Crystal & Space group & Functional & Remark & Polycrystalline Young's modulus (Hill) [GPa] \\
\hline
Ga2In2P3As & Cmm2 & HSE06 hybrid DFT & doubtful: the result may have an error that comes from the set-up or the analysis & 108.3 \\